First-principles data

HSE06 predicts that a V_O–F complex near the Al2O3/In0.5Ga0.5As(110) interface (0.3 Å into the amorphous Al2O3 from interface 1, the upper (110) face of In0.5Ga0.5As against Al2O3) (remark: one site in one model; includes a wider rearrangement of the stack; not checked against measurements) has a fluorine binding energy relative to the interstitial 5.6 Å inside amorphous Al2O3, with the Fermi level at the In0.5Ga0.5As valence band maximum (positive if bound) of 0.06 eV, an energy gained by binding F, relative to interstitial F 5.6 Å into a-Al2O3, for E_F at the centre of the In0.5Ga0.5As gap of -0.46 eV and a F binding energy (positive if bound) relative to interstitial F 5.6 Å into amorphous Al2O3, Fermi level at the CBM of In0.5Ga0.5As of -0.98 eV.